## 4H-silicon carbide, N_i–Ti_Si, 4H polytype, charge 0, spin 1/2, on the quasi-cubic site of Si, about Cs symmetry, nucleus: Si with 4 C at 1.85 to 1.89 Å, 2.65 Å from the atom with the most spin, mean of 2 alike
HSE06 results
net spin on the atom (in its Voronoi cell): 0.062 electrons
net s spin on the atom (in its PAW sphere): 0.011 electrons
net p spin on the atom (in its PAW sphere): 0.040 electrons
net d spin on the atom (in its PAW sphere): 0.008 electrons

## silicon, In_Si–Au_Si, charge 0, spin 1, about C3v symmetry, nucleus: Si with 4 Si at 2.35 to 2.36 Å, 7.73 Å from the atom with the most spin, mean of 6 alike
r2SCAN on HSE06 geometries results
remark: the ground state is unsure
net spin on the atom (in its Voronoi cell): 0.013 electrons

## baddeleyite-type hafnium oxide, F_i–Ti_Hf, charge -2, spin 1/2, about C1 symmetry, nucleus: Hf with 7 O at 2.02 to 2.27 Å, 3.34 Å from the atom with the most spin
HSE06 results
net spin on the atom (in its Voronoi cell): 0.001 electrons
net d spin on the atom (in its PAW sphere): 0.001 electrons

## ordered Hf0.5Zr0.5O2 [Pc], Ga_Hf–Ga_Hf, polar orthorhombic phase, Hf and Zr in alternate (001) planes, charge -1, spin 1/2, about C1 symmetry, nucleus: Hf with 7 O at 2.04 to 2.31 Å, 3.6 Å from the atom with the most spin
DD-PBE0 on HSE06 geometries results
remark: this charge is never the stable one
net spin on the atom (in its Voronoi cell): 0.000 electrons